DFT results

Compound  Space group  Functional  Result
ZnPd6V  P4/mmm  DFT-r2SCAN  mean Bader basin volume (V) 9.8 Å³; mean Bader basin volume (Pd) 15.7 Å³; mean Bader basin volume (Zn) 11.4 Å³
Co2Si3  P-3m1  DFT-r2SCAN  volume 12 Å³/atom
Ti2NpK3Se6  C2/m  r2SCAN+rVV10  energy above hull 28 meV/atom; cohesive energy 4.35 eV/atom; density 4.90 g/cm³; formation energy with spin-orbit coupling -1.515 eV/atom
AgAuSe  Cmcm  DFT-r2SCAN  electrons per atom (filled shells, Ag 4d) 9.9; band centre from the valence band top (filled shells, Ag 4d) -4.12 eV; electrons per atom (filled shells, Au 5d) 9.6; band centre from the valence band top (filled shells, Au 5d) -4.04 eV; electrons per atom (filled shells, Se 4p) 4.7; band centre from the valence band top (filled shells, Se 4p) -3.73 eV